First-principles data

| crystal | method | O spin moment [μ_B] |
|---|---|---|
| tetragonal potassium superoxide | r2SCAN | 0.34 |